Calculated properties

Task: estimate the DFT-HSE06 result for the (110) surface of Y3PdZn2 [P4/mmm] (7.5 Å film) (remark: doubtful: it includes the strain energy of another functional's geometry).
Answer: γ_surf 1.17 J m⁻²

Q: What does r2SCAN+rVV10 give for the (100) facet of YBiV2O8 [I-4m2] (3.6 Å thick layer)?
A: The γ_surf is 0.69 J m⁻².

Task: estimate the TM result for the (11-20) surface of B2PSb [R3m] (5.2 Å film) (remark: doubtful: it includes the strain energy of another functional's geometry).
Answer: γ_surf 1.34 J m⁻²

Task: estimate the PET-OMat-S (machine-learned potential) result for the (100) facet of ordered Hf0.5Zr0.5NbSn [I4mm] (4.0 Å thick layer).
Answer: γ_surf 1.68 J m⁻²